| formula | space group | case | theory | remark | result |
|---|---|---|---|---|---|
| reaction Ti(N(CH3)2)2Cl* → Ti(N(CH3)2)2* + Cl* on Si/Ti-terminated Ti5Si3(0001) | - | - | RPBE//rev-vdW-DF2 | this method puts whole depositions too far uphill; the program warned about an electronic state | reaction energy (each species adsorbed separately) -0.17 eV |
| fluorinated monoclinic HfO$_2$($\bar{1}$11) surface at a F coverage of 18.3 nm⁻² | - | ligand transfer F* + SiH4 → H* + SiH3F, which hands H to a top Hf atom (originally bonded to 5 F and 3 O), A = 1.31 nm² per surface cell | rev-vdW-DF2//r2SCAN+rVV10 | not checked against measurements; the starting site has a lower form; the surface is metastable, as it has a lower form | adsorption energy before reaction (negative if bound) -0.20 eV; reaction energy (from the separated reactants to the adsorbed products, before desorption) 0.82 eV; reaction energy (from the separated reactants to the separated products, in the surface's lowest form found) 0.56 eV |
| hydroxylated α-Al2O3(0001), with 15.3 bridging OH per nm² | - | band of the bend of CH bonded to two C (mixed with the C-C stretch of CH bonded to two C; the 2nd highest in wavenumber of 9 such; one mode per cell) at the reacting site after the step O-H* + SiPh(OMe)3 → O-SiPh(OMe)2* + MeOH, 1.4 nm² cell | rev-vdW-DF2 | not checked against measurements; the product may have lower forms | infrared intensity (per cell, field normal to the surface) 0.0 km/mol |
| α-quartz SiO2 | P3221 | Al on Si's site next to S on O's site, charge +1, C1 symmetry, atom: the defect's Al, with 4 O as neighbours | r2SCAN | the structure may be metastable in r2SCAN | on-site force constant (stiffest axis, with all other atoms held) 42.3 eV/Å²; on-site force constant (middle axis, with all other atoms held) 22.3 eV/Å²; on-site force constant (softest axis, with all other atoms held) 12.5 eV/Å² |